Calculated properties

| Compound | System | Functional | Remark | Log10 of the uptake rate on NH-covered TaN over that on SiO2 (150 °C) | Log10 of the uptake rate on NH-covered TaN over that on SiO2 (250 °C) | Log10 of the uptake rate on NH-covered TaN over that on SiO2 (350 °C) |
|---|---|---|---|---|---|---|
| θ-TaN(0001), with a full layer of NH in the places of the next N versus amorphous SiO2 with 4.1 OH per nm² | initial uptake of HfCl4 with no inhibitor, partial pressure of the precursor: 10 Pa | transition-state theory on optB88-vdW//r²SCAN+rVV10 (no better than guessing on published processes) | r2SCAN+rVV10 missed its lab check on sticking probabilities; first steps on ideal surfaces, not a film's selectivity; one patch of a glass that a learned potential made; the slab has a lower form; this approach missed its lab check on selectivity | 0.0 | 0.0 | 0.1 |